DFT results

optB88-vdW run on LaScNb2O8 (Cm) (remark: doubtful) finished: electron effective mass = 1.56 m_e
PW91 run on In3AlHg2Se8 (C2) finished: electron effective mass = 0.11 m_e
PBE run on SnRbCsCl6 (F-43m) finished: electron effective mass = 0.63 m_e
revTPSS run on YSc3AlN5 (Cm) finished: electron effective mass = 0.25 m_e